Computed values

When trigonal Cl1 Co1 Tm1 (P-3m1) is calculated with r2SCAN+rVV10 (remark: 4f levels left out), the exfoliation energy is 14.4 meV/Å², the depth of a free layer's highest filled level below the vacuum's is 4.264 eV, the theoretical excess of a free layer's band gap over the crystal's is 0.00 eV and the step in the vacuum level across a free layer is 0.00 eV.